Calculations on Ir2CoNiRh2Al8 (No. 44) with DFT-LDA (remark: doubtful: it includes the strain energy of another functional's geometry) yield a formation energy of -0.8 eV/atom.
With SevenNet-0 (machine-learned potential), we obtain for Bi2Si3O9 (No. 176) a formation energy of -2.3 eV/atom.
With HSE06 hybrid DFT, we obtain for CrZrCN (No. 160) (remark: not the ground state; doubtful: it includes the strain energy of another functional's geometry) a formation energy of -0.8 eV/atom.
With DFT-LDA, we obtain for W2Pt6Cu3Ag (No. 107) (remark: doubtful: it includes the strain energy of another functional's geometry) a formation energy of -0.2 eV/atom.
With SOGGA, we obtain for Na5AuCl4 (No. 12) a formation energy of -1.4 eV/atom.
With PET-OMat-S (machine-learned potential), we obtain for La3Zn2Al (No. 123) a formation energy of -0.3 eV/atom.
With r2SCAN+D3(BJ)-ATM, we obtain for an ultrathin sheet of PdF4 (No. 64) (1 layer thick) a formation energy of -1.2 eV/atom.
Calculations on RbSnCl3 (No. 11) with DFT (PBEsol) yield a formation energy of -1.5 eV/atom.
Calculations on BiAlO3 (Pnma) with r2SCAN meta-GGA yield a formation energy of -2.3 eV/atom.
With r2SCAN meta-GGA, we obtain for W2Mo5C7 (P-6m2) a formation energy of -0.2 eV/atom.
Calculations on BaHBr2 (No. 6) with DFT-LDA (remark: doubtful: it includes the strain energy of another functional's geometry) yield a formation energy of -1.9 eV/atom.
With DFT-LDA, we obtain for LaNiGe (No. 194) (remark: doubtful: it includes the strain energy of another functional's geometry) a formation energy of -0.6 eV/atom.
Calculations on Rh2AgGa2 (No. 127) with HSE06 hybrid DFT (remark: doubtful: it includes the strain energy of another functional's geometry) yield a formation energy of -0.6 eV/atom.
With r2SCAN+SOC, we obtain for Mo2C (Pnnm) (remark: doubtful: it includes the strain energy of another functional's geometry) a formation energy of -0.2 eV/atom. Experimentally, Mo2C (β, hexagonal, P63/mmc) has a formation enthalpy of -46 kJ/mol (298 K).
With MACE-MPA-0 (machine-learned potential), we obtain for ScURe4 (No. 186) a formation energy of -0.1 eV/atom.
With DFT-LDA, we obtain for Au4Ag7Sb (No. 12) (remark: doubtful: it includes the strain energy of another functional's geometry) a formation energy of 0.0 eV/atom.